Calculated properties

| Crystal | Space group | Case | Theory | Remark | Result |
|---|---|---|---|---|---|
| Ca2C4N4Se3S | P1 | - | HSE06 | doubtful: the cell and its end members may not have kept one structure | ΔH_mix relative to CaC2N2S2 (C2/c) and CaC2N2Se2 (C2/c) 1.233 meV/atom |
| AgAu6LiZn4 | I4/mmm | - | PET-OMAD-S (machine-learned potential) | doubtful: it relaxed to a cell whose proportions differ from the given one's by over 8% | G_H 22.94 GPa; polycrystalline Young's modulus (Hill) 64.71 GPa; max. Γ phonon freq. (computed cell) 309.6 cm-1; ΔH_mix relative to Au3AgZn2 (P4/mmm) and Au3LiZn2 (P4/mmm) -3.479 meV/atom; Poisson's ratio (Hill) 0.410; longitudinal sound velocity v_l (polycrystalline) 3.289 km s⁻¹ |
| BaO6Ta2 | P-31m | - | PBEsol | - | bulk modulus B_0 96 GPa |
| Lu4S3Se3 | Pmc2_1 | - | HSE06 | - | calculated energy band gap 1.43 eV |
| Pt2S6SeSn2Te | Cm | - | PBEsol0 | - | calculated direct gap E_g,dir 2.306 eV |
| Ca2HfS4 | I4/mmm | - | r2SCAN | - | mean atomic volume 24.4 Å³ per atom |
| Sr2CaSbBr3 | P4/mmm | - | HSE06 | - | calculated energy band gap 2.23 eV |
| Cd2Fe3Si | R-3m | +2.4% biaxial strain parallel to (0001) | PBEsol | - | net magnetic moment μ 0.99 μB per atom |
| CN4Si2 | Aea2 | +2.4% axial strain along [100] at fixed cross-section | PET-MAD-S 1.6 (machine-learned potential) | without LO-TO splitting | maximum zone-center phonon frequency (no LO-TO splitting) 2241 cm-1 |
| In5P4Sb | Imm2 | -1.2% biaxial strain parallel to (100) | PBEsol | - | softest optical mode frequency at q = 0 (negative if unstable) 38.18 cm-1 |
| GeNb3V2 | Cmmm | - | OFR2 | doubtful: it includes the strain energy of another functional's geometry | ΔH_mix relative to V5Ge (Cmmm) and Nb5Ge (Cmmm) 47.57 meV/atom |
| SnPt2S4Se2 | P3m1 | - | r2SCAN+rVV10 | - | hole effective mass m_h* harmonically averaged over directions 1.319 m_e |
| LaYRuPd | F-43m | - | PBEsol | - | ρ(300 K) 31.4 micro-ohm cm |
| Au2CaMg2 | I4/mmm | - | PET-MAD-S 1.6 (machine-learned potential) | - | softest optical mode frequency at q = 0 (negative if unstable) 69.92 cm-1 |
| Ag2InScTi2 | I4mm | - | SevenNet-0 (machine-learned potential) | - | bulk modulus B_0 90 GPa |
| Ta2Si | I4/mcm | -1.2% uniaxial strain along [100] | HISS | without LO-TO splitting | maximum zone-center phonon frequency (no LO-TO splitting) 446 cm-1 |
| LiRhSiTi | F-43m | - | DSH | - | calculated energy band gap 1.72 eV |
| AsHfNi | P6_3/mmc | - | MS-PBEl | - | formation energy from the elements -0.82 eV per atom |
| Sr4Ti3O10 | I4/mmm | +1.6% biaxial strain in the (110) plane | r2SCAN | - | strain energy 6.487 meV/atom; mean in-plane normal stress in the tension-positive convention 4.992 GPa |
| Ag2Au3Sn | R32 | - | HSE06 | - | mean density of states in a window of roughly ±0.2 eV centred on E_F 0.201 states/eV per atom; G_H 25.28 GPa; polycrystalline Young's modulus (Hill) 70.47 GPa; c11 143.5 GPa; c12 114.3 GPa; c13 79.37 GPa |
| 4H-Ag | P63/mmc | +1% biaxial strain in the (0001) plane | PBEsol | - | softest optical mode frequency at q = 0 (negative if unstable) 54.74 cm-1 |
| Al4As3P | Amm2 | pressure: 2 GPa | r2SCAN | - | distance from As to its farthest first-shell neighbor 2.441 Å; ΔV/V_0 -2.352 % |
| CsBaSrO6I | R3 | - | LDA | doubtful: it includes the strain energy of another functional's geometry | formation energy from the elements -2.09 eV per atom |
| AuCsF4Rb2 | Imm2 | - | r2SCAN | - | m_e* 0.82 m_e |
| LaLuS2 | R-3m | - | r2SCAN+rVV10 | - | resistivity–mean free path product in the basal plane 14.27 10⁻¹⁶ Ω m²; bulk resistivity × MFP, c direction 16.40 10⁻¹⁶ Ω m² |
| LaRu2SiAs | I4mm | -0.5% biaxial strain in the (001) plane | r2SCAN | - | softest optical mode frequency at q = 0 (negative if unstable) 116.0 cm-1 |
| AgInMgPt | F-43m | - | PET-OMAD-S (machine-learned potential) | - | mean atomic volume 17.2 Å³ per atom |
| Mg4STe3 | Cm | - | PET-MAD-S 1.6 (machine-learned potential) | - | formation energy from the elements -1.19 eV per atom |
| CuBC4N4 | P-43m | -4.5% uniaxial strain along [001] | r2SCAN+D4 | - | softest optical mode frequency at q = 0 (negative if unstable) 73.55 cm-1; direction-averaged optical dielectric constant 3.151; direction-averaged n(0) 1.775; birefringence Δn (n_e − n_o) -0.048 |
| Sc6YInO12 | R-3 | - | MACE-MPA-0 (machine-learned potential) | - | formation energy from the elements -3.39 eV per atom |
| CsCu2S4V | Ama2 | - | HSE06 | - | density 3.637 g/cm³; average nearest-neighbor distance 2.371 Å; length of lattice vector a 7.631 Å; b-axis length 19.23 Å; lattice parameter c 5.464 Å; mean interatomic distance between cesium and its 19 nearest neighbouring atoms 4.065 Å |
| Br2F4GeRb2 | I4/mmm | (100) biaxial strain, ε_∥ = +2.25%, ε_⊥ = 0 | r2SCAN | - | strain energy 2.849 meV/atom; mean in-plane normal stress in the tension-positive convention 0.754 GPa |